## La6Sn3O2 (I4/mmm), (101) surface, 4.8 Å film
r²SCAN+D3(BJ) results
work function φ: 2.3 eV

## CaRuB (P4/nmm), (100) surface, 9.9 Å film
r2SCAN results
work function φ: 3.5 eV

## KMnTe2 (I-4m2), (100) surface plane, 10.7 Å film
PBEsol results
work function φ: 3.6 eV

## ordered AgTe1.5S0.5 (Cc), (010) surface plane, 18.1 Å film
PBEsol results
work function φ: 4.3 eV

## Sc2Pt2Ga, (100) slab, about 8 Å thick (on the ordered crystal's own axes), with Sn for the outermost Ga
HSE12s+SOC results
work function φ: 4.3 eV

## CeOBiS2 (P4/nmm), (100) surface plane, 4.0 Å film
PBEsol results
work function φ: 3.8 eV

## DyAu2In (Fm-3m), (110) surface plane, 4.9 Å film
r2SCAN results
work function φ: 3.5 eV

## Sc2Cu2Bi (P4/mbm), (101) surface plane, 5.0 Å film
LDA results
work function φ: 3.1 eV

## TiIrGe (Pnma), (001) surface, 11.0 Å film
PBEsol results
work function φ: 4.2 eV

## Pt3Zn2, (0001) slab, about 11 Å thick ({111} on the underlying cubic axes)
HSE06 results
remark: doubtful
work function φ: 5.1 eV

## MgGa2Al2 (I4/mmm), (100) surface plane, 8.2 Å film
HSE06 results
work function φ: 4.4 eV

## Ni3Cu2Ga (Cmmm), (100) surface plane, 11.0 Å film
r2SCAN results
work function φ: 4.8 eV

## Fe2Co3 (R-3m), (10-11) surface plane, 4.2 Å film
LDA results
remark: not the ground state
work function φ: 4.5 eV

## Pd3In (P6_3/mmc), (0001) surface plane, 15.9 Å film
LDA results
remark: doubtful
work function φ: 5.1 eV

## La3N2S (P-3m1), (11-20) surface plane, 7.6 Å film
vdW-DF3-opt1 results
work function φ: 2.8 eV

## ScAuAg, (110) film, about 7 Å thick, with Cu for the outermost Ag
HISS results
work function φ: 4.0 eV

## Ca2PtP, (010) slab, about 9 Å thick (on the ordered crystal's own axes), with Ba for the outermost Ca
PBEsol results
work function φ: 2.5 eV

## YGaI (P-3m1), sheet, 2 layers
rVV10 results
work function φ: 4.3 eV

## Y5PtAu4 (P4/mmm), (101) surface, 6.9 Å film
PBEsol results
work function φ: 3.5 eV

## ScS (P6_3/mmc), (10-10) surface plane, 6.1 Å film
rev-vdW-DF2 results
work function φ: 3.9 eV

## La4Bi2AsN2 (C2/m), (010) surface, 4.2 Å film
r²SCAN+SOC results
work function φ: 2.3 eV

## ordered Ba0.5Sr0.5PdP (P-3m1), (11-20) surface plane, 6.2 Å film
r2SCAN results
work function φ: 3.0 eV

## CaLa4Au5, (110) slab, about 10 Å thick ({110} on the underlying cubic axes)
HSE06 results
remark: doubtful: this k-mesh is coarse for a metal
work function φ: 2.8 eV

## CmAs, (001) slab, about 12 Å thick, with Y for the outermost Cm
PBEsol results
work function φ: 4.0 eV